First-principles data

- an extra In atom in amorphous WSi2, relaxed from the largest voids, mean over sites: r2SCAN meta-GGA (remark: a learned potential made the glass) net atomic charge of In at its resting site from Bader analysis 0.41 e, volume of the Bader basin of In at its resting site 16.6 Å³, atomic magnetic moment of In at a local energy minimum 0 Bohr magnetons, d$_{NN}$ of In at its relaxed site 2.56 Å